Simulation summary

SiBrI adsorbed on tetragonal MoSi2(110) with mixed Mo/Si termination was studied in rev-vdW-DF2 (remark: some starts fell apart, so it may be short-lived), where its net charge of the adsorbed species by Bader analysis equals -0.50 e, its Δφ on adsorption at 1.25 nm² per adsorbate equals 0.42 eV and its upper end of the adsorbate's harmonic vibrational spectrum equals 287 cm-1.
Within rev-vdW-DF2, SiHI2 adsorbate on tetragonal WSi2(112) (Si termination) precovered with CO at 9.6 nm⁻² (1.24 nm² of surface per periodic cell) (remark: the surface itself rearranges; the layer rearranges into a lower form than its reference; an adsorbed state may be short-lived; the layer has a lower arrangement that the search missed; the search may have missed a lower arrangement of the layer; may include a further rebuilding of the surface; the layer is metastable) is found to have a net charge of the adsorbed species by Bader analysis of 0.13 e, an adsorption-induced work function change of -0.25 eV and an upper end of the adsorbate's harmonic vibrational spectrum of 2173 cm-1.